| compound | functional | remark | 298 K reaction enthalpy [eV] |
|---|---|---|---|
| reaction 7 Al(CH3CH(CH2)CH3)3(g) + 2 Ni(CH2CHCH2)2(g) → Ni2Al3(s) + 4 Al(CH3CH(CH2)CH3)2(CH2CHCH2)(g) + 13 CH3C(CH2)CH3(g) + 13/2 H2(g) | ωB97M-V with measured sublimation enthalpies and rev-vdW-DF2's formation energy of the solid | this method missed its lab check | 3.02 |
| reaction TiCpCl3(g) + 7 SiH2I2(g) → TiSi2(s) + CpH(g) + 7/2 SiI4(g) + 3/2 SiCl2(g) + 13/2 H2(g) | ωB97M(2) with measured sublimation enthalpies and rev-vdW-DF2's formation energy of the solid | the same calculation in ωB97M-V missed its lab check | 2.45 |